Fm-3m Pt(100) on R-3c AlF3(11-20), fit 3 / r2SCAN+rVV10 / closest atomic contact across the interface: 2.79 Å / interface dipole barrier: 0.0589 eV
cubic Nb(110)/hexagonal Mg3BN3(10-10) junction / r2SCAN+rVV10 / closest atomic contact across the interface: 1.94 Å / interface dipole barrier: 1.96 eV